{"compound": "the gas-phase protolysis IrCl(CO)3 + HI → IrI(CO)3 + HCl", "method": "r2SCAN-D4//ωB97X-D3(BJ)", "remark": "the same calculation in ωB97M-V missed its lab check on activation energies", "298 K activation enthalpy for the singlet channel measured from the separated-reactant asymptote [kJ/mol]": 0.6}
{"compound": "the gas-phase protolysis Hf(N(CH3)2)4 + (CH3)2NNH2 → Hf(CH3N(CH3)NH)(N(CH3)2)3 + HN(CH3)2", "method": "PBE0-D3(BJ)//ωB97X-D3(BJ)", "remark": "the same calculation in ωB97M-V missed its lab check on activation energies", "298 K activation enthalpy for the singlet channel measured from the separated-reactant asymptote [kJ/mol]": -24.3}
{"compound": "exchange reaction GeH₂Cl₂(g) + SiH₄(g) → GeH₃Cl(g) + SiH₃Cl(g)", "method": "PW6B95-D3(BJ)//ωB97X-D3(BJ)", "remark": "not checked against measurements", "298 K activation enthalpy for the singlet channel measured from the separated-reactant asymptote [kJ/mol]": 150.9}
{"compound": "homogeneous gas reaction B(CH₃)₃ + CH₃ → B(CH₂)(CH₃)₂ + CH₄ (abstraction route)", "method": "ωB97M-V//ωB97X-D3(BJ)", "remark": "this method missed its lab check on activation energies", "enthalpy of the doublet transition state relative to the separated reactants at 298 K [kJ/mol]": 38.8}